Simulation summary

bare, unpassivated (0001) surface of the α polymorph of Al2O3, intact adsorbed benzene, 0.73 nm⁻² coverage by r²SCAN on r²SCAN+rVV10 geometries -> adsorbate-induced VL shift vs. the surface before adsorption -0.41 eV
a-SiO2 with OH coverage of 4.1 nm⁻², Cl atom (in Cl4HOSi2; bonded to Si; one of 4 alike) of the adsorbed product of the step O-Si(SiCl3)Cl2* + H2O → O-Si(SiCl3)Cl(OH)* + HCl (earlier: Si2Cl6 binds at O-H and loses Cl as HCl; SiCl3 = trichlorosilyl), 0.69 nm⁻² coverage by r²SCAN ΔSCF on r²SCAN+rVV10 geometries (remark: its lab check passed, but had no case like this; one small patch, and a learned potential made the glass; the surface is metastable, as it has a lower form; the product may have lower forms) -> chlorine 2p3/2 ionisation energy referred to the adsorbate-free surface's vacuum level after calibration against a single measured line 205.76 eV
CH3NH adsorbed on the Hf/N termination of HfN(100) by RPBE//rev-vdW-DF2 (remark: the same calculation in rev-vdW-DF2 missed its lab check; the program warned about an electronic state) -> reaction energy to form it from the gases CH4, NH3 and H2 0.57 eV
amorphous indium-zinc oxide (1:2 In:Zn), Zn atom (bonded to 4 O; 2.53 Å from the defect) at interstitial H (charge -1; as H on metal; nearest metals Zn at 1.5 Å, In at 2.2 Å, Zn at 2.5 Å, In at 2.6 Å and Zn at 2.8 Å) by r²SCAN (remark: not checked against measurements; a learned potential made the glass; usually not the lowest form at this charge; includes a lasting rearrangement of the glass; without the cell's charged background, about 0.2 eV higher per unit of positive charge; with the core hole its sign may differ) -> initial-state ΔBE(Zn 1s) vs. the Zn mean in the defect-free film 0.10 eV, defect-induced initial-state shift in the Zn 1s binding energy of the same atom -0.02 eV
Si(111) with every top Si atom bearing a single F, etch step (*Si)SiF3 → *SiF + SiF2(g) (SiF2 leaving; once the site has reacted with 2 F2), 1.15 nm² surface cell by HSE06-D3(BJ)//r²SCAN+rVV10 with a ωB97M-V cluster correction (remark: r2SCAN+rVV10 missed its lab check on barriers; an adsorbed atom starts beneath the surface; the saddle may be that of another motion) -> Ea,overall (largest rise from any state to a later one, incl. desorption) 1.68 eV
the reaction cyclo[CH2CH2CH2CH2CH2]* → cyclo[CH2CH2CH2CH2CH]* + H* on Si-terminated IrSi(011) (axes b < a < c) by harmonic transition-state theory on rev-vdW-DF2 (remark: this method missed its lab check on barriers) -> 200 °C forward rate constant, log10(k/s⁻¹) 3.2, 300 °C forward rate constant, log10(k/s⁻¹) 4.7, 400 °C forward rate constant, log10(k/s⁻¹) 5.8, log10 of the site-normalized backward rate constant in s⁻¹ at unit coverages, 300 °C 1.0, reactive sticking coefficient at 300 °C (log10) -7.1
an O vacancy in amorphous In-Ga-Zn oxide (In:Ga:Zn = 2:3:1), 174-atom sample no. 8 by HSE06 (relaxed in HSE06) + transition-state theory with r²SCAN prefactors (remark: a learned potential made the glass; not checked against measurements; the highest saddle's energy is only estimated; corrected for the glass's own relaxation) -> log10 defect diffusivity (cm²/s), 100 °C, EF at conduction band minimum, trapping at q = 0 -17.7, log10 defect diffusivity (cm²/s), 200 °C, EF at conduction band minimum, trapping at q = 0 -14.3, log10 defect diffusivity (cm²/s), 300 °C, EF at conduction band minimum, trapping at q = 0 -12.1, log10 defect diffusivity (cm²/s), 400 °C, EF at conduction band minimum, trapping at q = 0 -10.5
monoclinic HfO2 [#14], Ti_Hf-Vac_O, charge -1, spin 1/2, on the O site with 3 Hf at a mean 2.08 Å, about C1 symmetry, nucleus: Hf with 7 O at 2.05 to 2.24 Å, 3.55 Å from the atom with the most spin by HSE06 (remark: hardly checked against measurements for such a metal; the isotropic part lacks core polarization) -> principal component of A(¹⁷⁷Hf) with the smallest absolute value 6.51 MHz, intermediate-magnitude principal value of the ¹⁷⁷Hf hyperfine tensor 7.10 MHz, largest-magnitude principal value of the ¹⁷⁷Hf hyperfine tensor 7.51 MHz
amorphous In-Ga-Zn oxide (In:Ga:Zn = 2:1:3), In atom (bonded to 5 O and 1 H; to 6 O without the defect; 2.28 Å from the defect) at an O vacancy holding one H (charge +1; as H on metal; the missing O was bonded to 2 In, 1 Ga and 1 Zn; nearest metals In at 2.1 Å, In at 2.3 Å, Ga at 2.3 Å, Zn at 3.0 Å and Zn at 3.4 Å) by r²SCAN (remark: not checked against measurements; a learned potential made the glass; without the cell's charged background, about 0.2 eV higher per unit of positive charge; with the core hole its sign may differ) -> initial-state ΔBE(In 1s) vs. the In mean in the defect-free film 0.48 eV, defect-induced initial-state shift in the In 1s binding energy of the same atom 0.28 eV
bare Ru(0001) surface, full inhibitor layer of acetone (bound by acetone → C3H5O* + ½ H2), lateral cell area 1.57 nm², 4.4 molecules per square nanometre by r²SCAN+rVV10 -> work function Φ 3.14 eV
a-In–Ga–Zn–O with cation ratio In:Ga:Zn = 5:1:3, O atom (bonded to 2 In and 2 Zn; 3.57 Å from the defect) at interstitial H (charge -1; as a hydroxyl; nearest metals Ga at 2.4 Å, Ga at 2.6 Å, Zn at 2.6 Å, In at 2.7 Å and In at 2.8 Å) by r²SCAN (remark: such values missed their lab check; a learned potential made the glass; it may ionize in a larger cell; metals trap two of the electrons, and in HSE06 such forms are almost never as stable as charge +1; includes a lasting rearrangement of the glass) -> ¹⁷O NMR quadrupolar coupling parameter C_Q 2.59 MHz, quadrupolar asymmetry 0.73
monoclinic ZrHfO4 [#7], point defect La_Hf, polar orthorhombic phase, Hf and Zr in alternate (001) planes, charge +1, spin 1, about C1 symmetry, nucleus: O with 1 O at 2.08 Å, 2 Hf at 2.20 to 2.26 Å and 2 Zr at 2.21 to 2.32 Å, 6.37 Å from the atom with the most spin by HSE06 (remark: a lower, rearranged state exists; the defect's images may have set the spin's place) -> ¹⁷O HFC principal value Aii (lowest in magnitude) -2.58 MHz, ¹⁷O principal hyperfine coupling constant (middle by magnitude) -2.75 MHz, ¹⁷O HFC principal value Aii (greatest in magnitude) -98.8 MHz, core spin-polarisation contribution to A_iso(¹⁷O) 27.4 MHz
a-In–Ga–Zn–O with cation ratio In:Ga:Zn = 4:1:1, O atom (bonded to 3 In and 1 Zn; 2.65 Å from the defect) at interstitial H (charge -1; as H on metal; nearest metals In at 1.8 Å, Zn at 2.1 Å, In at 2.6 Å, Zn at 2.8 Å and In at 3.0 Å) by r²SCAN (remark: not checked against measurements; a learned potential made the glass; usually not the lowest form at this charge; without the cell's charged background, about 0.2 eV higher per unit of positive charge; with the core hole its sign may differ) -> initial-state ΔBE(O 1s) vs. the O mean in the defect-free film 0.55 eV, defect-induced initial-state shift in the O 1s binding energy of the same atom -0.36 eV
the gas-phase dissociation CF3Br⁺ → CF3⁺ + Br by ωB97M-V//ωB97X-D3(BJ) (remark: not checked against measurements; a structure keeps a stray imaginary mode) -> ΔE of dissociation at 0 K 0.66 eV
amorphous gallium-zinc oxide (2:1 Ga:Zn), O atom (bonded to 1 Ga and 2 Zn; 3.50 Å from the defect) at interstitial H (charge -1; as H on metal; nearest metals Ga at 1.6 Å, Zn at 1.8 Å, Ga at 2.9 Å, Ga at 3.2 Å and Zn at 3.2 Å) by r²SCAN (remark: such values missed their lab check; a learned potential made the glass; usually not the lowest form at this charge; includes a lasting rearrangement of the glass) -> ¹⁷O NMR quadrupolar coupling parameter C_Q 3.61 MHz, quadrupolar asymmetry 0.87
bcc Mo Σ3(111)[1-10] STGB (interstitial H at the boundary), one H atom per 0.17 nm² of GB area, tension normal to the GB at 0 K, lateral lattice parameters fixed, 30-site bicrystal, minimum width 4.5 Å, GB spacing 14 Å by RPBE (remark: not checked against measurements) -> relative change in theoretical tensile strength from the clean GB -12.0 %
Be on B's site in free-standing monolayer h-BN by r²SCAN+rVV10+SOC (remark: depends on the cell's size; such values missed their lab check) -> charge-state transition level (+/0) referenced to the VBM -0.45 eV, defect level ε(+1/0) with respect to the vacuum level -6.49 eV
cleavage of the Ti–O bond by H2O2 (O–O bond retained) in water for the Ti(OH)3-OTi(OH)3 cluster model of TiO2, extra explicit waters: 3, etchant: 1 M, path: new group binds to the metal first by PBE0-D3(BJ)/SMD//B3LYP-D4 (remark: this method missed its lab check; includes the metal's uptake of water; the metal may hold too few waters; forms with a further bridge, which can be much lower, were left out) -> third-intermediate free energy relative to infinitely separated reactants (non-water ligand added to the metal, bond still intact, T = 25 °C) -20.5 kJ mol⁻¹, G_rel of the 4th TS (H transfer, 25 °C, zero at separated reactants) 5.0 kJ mol⁻¹, Gibbs energy of the fourth intermediate relative to the separated reactants (with the bond whole and a new group other than water on the metal, 25 °C) -5.2 kJ/mol, G_rel of the 5th TS (Ti-O bond scission, T = 25 °C, referenced to separated reactants) 22.8 kJ mol⁻¹, ΔG(separated reactants → product complex) at 25 °C -5.4 kJ mol⁻¹
reaction Ni(EtCp)2* → Ni(cyclo[C(CHCH3)CHCHCHCH])(EtCp)* + H* on Ni-terminated δ-Ni2Si(100) (axes b < a < c) precovered with 22.9 Ni per nm², surface cell area 1.57 nm² by rev-vdW-DF2 -> length of the breaking C-H bond in the transition state 1.51 Å, magnitude of the TS imaginary frequency with the slab atoms held fixed 845 cm^-1, Q_ads^TS (Bader, net) -0.17 e, ZPE correction to the forward barrier -0.17 eV
amorphous InGaZnO4 with a low mass density of 4.75 g cm⁻³, O atom (bonded to 3 In and 1 Zn at 2.09 to 2.23 Å), quenched structure 2, no defects by HSE06 on r²SCAN geometries (remark: such values missed their lab check; a learned potential made the glass) -> ¹⁷O NMR quadrupolar coupling parameter C_Q 3.29 MHz
gaseous Rh(thd)3, thd: 2,2,6,6-tetramethyl-3,5-heptanedionato by PBE0-D3(BJ) -> electric dipole moment 0.04 D, orbital energy of the HOMO -6.07 eV, computed HOMO–LUMO gap 5.12 eV, zero-point vibrational correction 2234.4 kJ mol⁻¹, standard molar entropy at 298 K 1070 J/(mol K), harmonic wavenumber of the strongest infrared band 1629 cm^-1
amorphous In-Ga-Zn oxide (In:Ga:Zn = 4:2:3), Ga atom (bonded to 4 O; 3.32 Å from the defect) at an O vacancy (charge 0; the missing O was bonded to 3 In and 1 Zn; nearest metals In at 1.9 Å, In at 2.2 Å, Zn at 2.3 Å, In at 2.3 Å and Zn at 3.2 Å) by LAK on r²SCAN geometries (remark: such values missed their lab check; a learned potential made the glass; it may ionize in a larger cell) -> ⁷¹Ga QCC (C_Q) 17.8 MHz
8-formula-unit perovskite CaTiO3 cell containing 1 Y in place of Ti and 1 H on interstitial sites, lowest-energy configuration found, zero stress, space group P1, pseudocubic axes a ≤ b ≤ c, single-domain response at 0 K and constant strain by GGA-PBEsol (remark: the same calculation in r2SCAN+rVV10 missed its lab check; the cell is polar, so this may be a frozen ferroelectric's response; r2SCAN+rVV10 overestimates undoped CaTiO3's permittivity) -> mean static dielectric constant ε0 70.8, static dielectric tensor component εaa 62.7, static permittivity εb 114, static permittivity εc 35.3
isolated slab with 12 metal-atom layers built from bulk P21/c ZrO2 in the (100) orientation, bare surfaces by r²SCAN+rVV10 (remark: not checked against measurements; the k-mesh can miss a band edge) -> energy from the valence band maximum to the vacuum level (average of both surfaces) 7.52 eV, depth of the conduction band minimum below the vacuum level, averaged over both faces 3.62 eV, computed energy band gap (counting any surface states) 3.91 eV